monoclinic Ga2O3, point defect Br_{O}, O site with Ga coordination number 3 and average bond distance 1.91 Å, supercell moment 0 μB for charge +3, 1 μB for charge +2 / HISS (remark: one charge is never the lowest (negative U); one vibration describes it poorly; from an extrapolated curve; such barriers missed their lab check, and real ones can be far lower) / classical capture barrier from the configuration-coordinate curves (electron capture at charge +3): 0.25 eV / Marcus capture barrier (electron capture at charge +3): 0.12 eV
S-substituted anatase TiO2 (1 S on O sites per 16 formula units), fully relaxed, space group P1 / DD-PBE0 on r2SCAN+rVV10 geometries (remark: not checked against measurements; functionals give different space groups) / theoretical band gap: 2.74 eV
non-crystalline In-Ga oxide of metal composition In:Ga = 1:2, In atom (bonded to 5 O; 3.64 Å from the defect) at interstitial H (charge +1; as a hydroxyl; nearest metals Ga at 2.4 Å, Ga at 2.5 Å, In at 2.5 Å, Ga at 2.6 Å and In at 2.8 Å) / HSE06 on r2SCAN geometries (remark: such values missed their lab check, which had only other elements; a learned potential made the glass) / quadrupole coupling C_Q of ¹¹⁵In: -103 MHz
Rh(CH2CHCHCH)(a) → Rh(a) + CH2CHCHCH(a) on the (100) face of rhodium / harmonic transition-state theory on RPBE//rev-vdW-DF2 / log10 of the forward rate constant in s⁻¹ (200 °C): 7.7 / log10 of the forward rate constant in s⁻¹ (300 °C): 8.5 / log10 of the forward rate constant in s⁻¹ (400 °C): 9.1 / log10 of the backward rate constant in s⁻¹ (300 °C, per site at unit coverages): 8.9
3H-decorated Si vacancy near the Si4O5N2/Si(001) interface, 1.0 Å from interface 1 on the Si side / HSE06 (remark: one site in one model; its depth differs with its charge) / net spin moment (charge state +3): 0.00 μB
tetragonal SrTiO3, point defect Ni_{Ti}, charge 0, atom: Sr with 12 O at 2.68 to 2.87 Å and 1 Ni at 3.33 Å, 3.3 Å from the defect / r2SCAN / Bader charge of Sr (ground state): 1.63 e / change in the Bader charge of Sr (from the perfect crystal): 0.00 e
surface reaction CH3CH(CH3)OH_ads → CH3CH(CH3)O_ads + H_ads on C54-type TiSi2(131) terminated by both Si and Ti atoms (axis convention a < b < c) / optB88-vdW//rev-vdW-DF2 (remark: not checked against measurements) / reaction energy (each species adsorbed separately): -0.78 eV
Si, nearest-neighbor Au_{Si}–Se_{Si} pair, charge +1, spin 1, about C3v symmetry, nucleus: Si with 4 Si at 2.35 to 2.36 Å, 5.92 Å from the atom with the most spin, mean of 6 alike / HSE06 (remark: the ground state is unsure; the isotropic part lacks core polarization) / isotropic ²⁹Si hyperfine coupling a: -10.9 MHz / axial ²⁹Si hyperfine coupling b (A∥ = a + 2b): -2.34 MHz